Computed values

When intermetallic ScMg₃ [No. 225] is calculated with r2SCAN, the volume is 22.3 A^3/atom.

When KCaBi₂O₆ (potassium calcium bismuth oxide) [No. 26] is calculated with PBEsol, the volume is 14.5 A^3/atom.

We ran r2SCAN on CF-type NaAlSiO₄ and found that its self-trapping energy of the hole polaron is 1.37 eV and its depth of the hole polaron level is 3.38 eV.

We ran r2SCAN+rVV10, averaged at 300 K on HgCd₂F₆ (mercury cadmium fluoride) [No. 71] and found that its average hole effective mass is 5.20 m0.

We ran r2SCAN on intermetallic ThIrZn [No. 62] and found that its density ρ is 13.34 g/cm3, its ΔE vs. competing phases is -38 meV/atom, its cohesive energy per atom is 5.64 eV/atom and its density of states at the Fermi level is 0.51 per eV per atom.

We ran r2SCAN+rVV10 on LiMgPdSb [F-43m] and found that its volume is 17.0 A^3/atom.

When the (105) surface of OsRh2Ir2 [I4/mmm] is calculated with RPBE, the RPBE adsorption energy of N is -0.32 eV, the RPBE adsorption energy of O is 0.45 eV and the RPBE adsorption energy difference E_ads(N) − E_ads(O) is -0.77 eV.

We ran r2SCAN on BiScGeTe₄ [No. 11] and found that its E_form is -0.59 eV/atom.